compound	system	method	remark	result
amorphous Al<sub>2</sub>O<sub>3</sub> bearing 7.2 OH groups per square nanometer	surface Al atom (bonded to 5 O; 3.6 Å below the adsorbate-free surface's top heavy atom) beside intact adsorbed Ti(OiPr)4, coverage 0.45 × 10¹⁴ cm⁻²	r2SCAN ΔSCF on r2SCAN+rVV10 geometries	its lab check passed, but had no case like this; one small patch, and a learned potential made the glass; the surface is metastable, as it has a lower form; a bond of the surface opens	core-level Al 2p3/2 binding-energy shift (relative to the substrate's own line) 0.11 eV; initial-state part of the Al 2p3/2 shift (relative to the substrate's own line) -0.01 eV; final-state (screening) part of the Al 2p3/2 shift (relative to the substrate's own line) 0.12 eV
pristine AlN(10-10)	surface Al atom (bonded to 3 N, and to F of the adsorbate; 0.1 Å above the adsorbate-free surface's top heavy atom; one of 2 alike) beside intact adsorbed BF3, coverage 1.08 × 10¹⁴ cm⁻²	PBEsol ΔSCF on r2SCAN+rVV10 geometries	its lab check passed, but had no case like this; at best metastable, as a reacted form is lower; a bond of the surface opens	core-level Al 2p3/2 binding-energy shift (relative to the substrate's own line) 0.70 eV